crystal & symmetry & functional & enthalpy of formation [eV atom⁻¹] & measured \\
\hline
Ag8SiS6 & Pna21 & PBE0 & -0.32 & - \\
TlBiS2 & #166 & r2SCAN+rVV10 & -0.50 & - \\
Ru2VSi & #225 & MACE-MPA-0 (a learned potential that was trained on PBE), at its own relaxed structure and not DFT's & -0.56 & - \\
monoclinic Li2CO3 & - & r2SCANh & -2.04 & formation enthalpy -1215.9 kJ/mol (298 K) \\